Calculated properties

beryllium- and hafnium-codoped wurtzite AlN, with 16.7% and 16.7% of cation sites occupied, respectively, fully relaxed Al32Be8Hf8N48 supercell, one special quasi-random structure
functional: hybrid DFT (HSE06)
remark: not checked against measurements
lattice parameter a: 3.171 angstrom
cell parameter c: 4.886 angstrom

zinc-blende GaP [F-43m], Mg on Ga's site, charge -1, no free-carrier scattering, 1e20 defects/cm³
functional: PBEsol (partly with r²SCAN force constants) + T-matrix and Boltzmann transport
remark: the same calculation in r2SCAN missed its lab check on dopants that give free carriers; the defect's scattering is probably a little low
mean phonon-defect scattering rate at 0.5 THz (force-constant perturbation only): 0.012 ns⁻¹
mean phonon-defect scattering rate at 1 THz (force-constant perturbation only): 0.21 ns⁻¹
mean phonon-defect scattering rate at 1.5 THz (force-constant perturbation only): 1.7 ns⁻¹
mean phonon-defect scattering rate at 2 THz (force-constant perturbation only): 22 ns⁻¹
mean phonon-defect scattering rate at 3 THz (force-constant perturbation only): 41 ns⁻¹

MnP-type NiSi [Pnma]
functional: RPBE + Boltzmann transport
remark: the same calculation in r2SCAN missed its lab check
electron mean free path in the a direction at 295 K, as the ρλ product over the electron-phonon resistivity: 11.1 nm
phonon-limited electron mean free path at 295 K along the b axis, calculated as ρλ divided by the phonon-limited resistivity: 12.2 nm
electron mean free path in the c direction at 295 K, as the ρλ product over the electron-phonon resistivity: 14.1 nm
current-weighted electron MFP along a at 295 K: 11.8 nm
λe along b (current-weighted, T = 295 K): 13.0 nm
c-axis electron mean free path at 295 K (current-weighted average): 14.4 nm

rutile tin(IV) oxide [P4_2/mnm], Pd-on-Sn substitution (Pd(Sn))
functional: hybrid DFT (HSE06)
remark: less sure for a partly filled d or f shell; a charge may not be stable; the host's gap may be too narrow
(−1/0) acceptor level above the valence band: 2.84 eV
(−1/0) acceptor level below the conduction band: 0.03 eV

Ru(CO)⁻ formation by electron attachment to gas-phase RuI(CO) with loss of a neutral iodine atom
functional: B2GP-PLYP-D3(BJ)//ωB97X-D3(BJ)
remark: not checked against measurements; includes a large, rough spin-orbit shift; a ground state's spin is unsure; spin-contaminated
Eth (thermochemical, 0 K): 1.32 eV

monoclinic hafnium dioxide [P2_1/c], Cu in an interstitial position (Cu(i)), total magnetic moment 1 μB for q = 0 and 0 μB for q = -1
functional: DD-r²SCAN
remark: one charge is never the lowest (negative U); the host also self-traps holes; such values missed their lab check
photoluminescence linewidth at 0 K for recombination of a valence-band hole with the defect in charge state -1: 0.51 eV

Sn-doped GaAs (F-43m, 6.9×10²⁰ cm⁻³, 3.12% of Ga sites substituted), regularly spaced neutral dopants, constrained to the pristine r2SCAN cell, no SO coupling
functional: LAK on r²SCAN geometries
remark: the same calculation in HSE06 missed its lab check; the sampled k-points may miss some valleys
optical gap widening in a charged cell of the undoped host with as many extra electrons and a uniform positive background: 0.636 eV
m*_opt (undoped host + jellium, same electron concentration): 0.211 m₀
bare free-carrier plasmon energy of the impurity-free host with the same number of added electrons in jellium: 2.12 eV

clean TiN(100) slab, N atom (bonded to N and C, and to Ti of the surface) of intact adsorbed benzotriazole, adsorbed at an areal density of 0.86/nm²
functional: RPBE ΔSCF on r²SCAN+rVV10 geometries
remark: its lab check passed, but had no case like this
N 1s BE (vs. EF, one-point calibration to experiment): 399.24 eV
N 1s chemical shift referenced to the substrate's own N 1s line: 2.02 eV

HCN adsorbed on Si-terminated Mo5Si3(110)
functional: rev-vdW-DF2
closest C(ads)–Mo(surf) contact: 2.14 angstrom
closest N(ads)–Si(surf) contact: 1.75 angstrom
closest N(ads)–Mo(surf) contact: 2.17 angstrom
carbon–hydrogen bond length in the adsorbate: 1.09 angstrom
carbon–nitrogen bond length in the adsorbate: 1.36 angstrom

the aqueous cleavage of the Ge-N bond of Ge(OH)3-NH2 (a cluster model of the oxidised surface of a nitride of Ge) by F⁻, 3 further explicit waters, etchant at 1 mol/L, associative path
functional: PBE0-D3(BJ)/SMD//B3LYP-D4
remark: this method missed its lab check
largest free energy barrier at 25 °C measured from the reactants or any preceding minimum: 37.2 kJ/mol
common logarithm of the transition-state theory (TST) rate per bond per second in 1 molar etchant at 25 °C: 6.3

cubic nickel monoaluminide (NiAl) [Pm-3m], Ta-on-Al substitution (Ta(Al)), chemical potentials bounded by the elemental phases or spontaneous vacancy formation, competing compounds not considered
functional: optB86b-vdW on r²SCAN geometries
remark: not checked against measurements
solution energy of Ta under Ni-rich conditions, relative to bulk Ta: -0.01 eV
solution energy of Ta under Al-rich conditions, relative to bulk Ta: 1.05 eV

the gas-phase dissociative electron attachment e⁻ + C6H5Br → C6H4Br⁻ (SMILES Brc1[c]cccc1) + H, parent molecule: bromobenzene
functional: B2GP-PLYP-D3(BJ)//ωB97X-D3(BJ)
remark: not checked against measurements
Eth (thermochemical, 0 K): 3.05 eV

gaseous SiPhCl3⁺, doublet, cation of: trichloro(phenyl)silane
functional: ωB97X-D3(BJ)
zero-point vibrational energy: 2.589 eV

wurtzite AlN with Sr on 4.17% of the cation sites and Si on 4.17% of the cation sites, stress-free, one quasi-random Al44Sr2Si2N48 cell
functional: DFT (r2SCAN)
remark: the same calculation in r2SCAN+rVV10 missed its lab check
ordinary component of the high-frequency dielectric tensor, E ⊥ c: 4.31
ε∞,∥: 4.47

gas-phase dissociative ionization e⁻ + SiMeCl → SiMe⁺ + Cl + 2 e⁻
functional: B2GP-PLYP-D3(BJ)//ωB97X-D3(BJ)
remark: not checked against measurements
Eth (thermochemical, 0 K): 11.43 eV

amorphous In-Ga-Zn oxide (In:Ga:Zn = 5:1:3), O atom (bonded to 3 In and 1 Zn; 2.57 Å from the defect) at an O vacancy holding one H (charge +1; as H on metal; the missing O was bonded to 3 In and 1 Zn; nearest metals Zn at 1.6 Å, In at 2.1 Å, In at 2.6 Å, Zn at 3.0 Å and In at 3.0 Å)
functional: DFT (r2SCAN)
remark: such values missed their lab check; a learned potential made the glass
¹⁷O quadrupolar coupling constant C_Q: 2.38 MHz
electric-field-gradient (EFG) asymmetry η: 0.12

splitting of chemisorbed SiIN(CH3)2 into adsorbed SiN(CH3)2 and an iodine adatom on Si-terminated TaSi2(10-12)
functional: harmonic transition-state theory on optB88-vdW//rev-vdW-DF2
remark: the same calculation in rev-vdW-DF2 missed its lab check on barriers
lg(k_fwd/s⁻¹) at 200 °C: 8.1
lg(k_fwd/s⁻¹) at 300 °C: 9.0
lg(k_fwd/s⁻¹) at 400 °C: 9.6

the reaction Ru(acac)3(g) + 33/17 BH3(g) → Ru(s) + 33/17 BH2OC(CH3)(CHC(CH3)(O))(g) + 15/17 CH3CHO(g) + 1.456 C2H4(g) + 0.6176 CO2(g), acac: acetylacetonate
functional: ωB97M-V with measured sublimation enthalpies
remark: this method missed its lab check
heat of reaction at 298 K (ΔH): -3.59 eV

4H-carborundum [P6_3mc], Mn-on-Si substitution (Mn(Si)), h configuration on the Si sublattice, M(q = +1) = 2 μ_B, M(q = 0) = 3 μ_B
functional: hybrid DFT (HSE06)
remark: from an extrapolated curve; such barriers missed their lab check, and real ones can be far lower
electron capture barrier Eb (classical, CCD, initial charge state q = +1): 1.76 eV

Cl at the coincidence-lattice interface between Ir(111) and Si-terminated 3C-SiC(111), one impurity atom per 0.77 nm², near-coincidence match of 4:3 surface cells, in-plane rotation 30°, misfit accommodated by straining SiC 1.9% and 1.9%
functional: DFT (PBEsol)
remark: the same calculation in r2SCAN missed its lab check; an idealized interface, with no sites tried inside the SiC; the conductor would break within itself first
Rice-Wang embrittlement energy per solute atom, signed negative for embrittlers and positive for cohesion enhancers, solute ending up on the Ir fracture surface: -4.29 eV

Si(100)-(2×1):H with one H on each dimer atom, etch step (*Ge)2(*GeH)SiF + HF(g) + H2O(g) → (*Ge)2SiF2 + *GeH2 + H2O(g) (HF breaking the Si-Ge dimer bond, with H2O as the proton's relay; Ge in place of three of the site's Si neighbours), simulation cell with a 1.18 nm² cross-section parallel to the surface
functional: r²SCAN+rVV10
remark: the saddle covers only a later part of the step
Si-F separation at the saddle point (bond formed in the reaction): 1.67 angstrom
O-H separation at the saddle point (bond formed in the reaction): 1.01 angstrom
Ge-H separation at the saddle point (bond formed in the reaction): 2.13 angstrom
fluorine-hydrogen distance in the transition-state geometry, for the bond that breaks: 1.53 angstrom
oxygen-hydrogen distance in the transition-state geometry, for the bond that breaks: 1.04 angstrom
silicon-germanium distance in the transition-state geometry, for the bond that breaks: 3.30 angstrom

vitreous HfSiO4, reaction Hf-O + HCl → Hf-Cl + H-O of one molecule with one Hf-O bond, at one 2.16 Å bond picked as typical, with the attacked Hf bonded to 7 O, and the leaving O to 1 Si and 2 Hf at angles of 91° and 137° to the bond, with the molecule beside it, before it reacts
functional: r²SCAN+rVV10
remark: a learned potential made the glass
q_Bader(attacked Hf): 2.64 e
net Bader charge on the departing O: -1.50 e
net Bader charge on the reacting molecule's Cl: -0.43 e
partial charge (Bader) on the transferred H: 0.40 e

sinoite (disilicon dinitride oxide), B-on-Si substitution adjacent to an O monovacancy (B(Si)–V(O)), charge 0, spin 1/2, about C1 symmetry, nucleus: N with 3 Si at 1.71 to 1.74 Å, 1.74 Å from the atom with the most spin
functional: r²SCAN on HSE06 geometries
¹⁴N quadrupole coupling constant e²qQ/h: -2.13 MHz
atomic spin population (Voronoi partitioning): 0.068 electrons

aqueous SiF3-OSi(NH2)3, before any attack on the bond shown by the dash
functional: ωB97M-V/SMD//B3LYP-D4
Wiberg bond index of the Si–O bond to the leaving group: 0.83
intrinsic atomic orbital partial charge on the central silicon atom: 2.14 e
IAO partial charge of the leaving oxygen atom: -1.02 e
orbital energy of the HOMO: -9.486 eV
LUMO energy (may be a diffuse state): 0.623 eV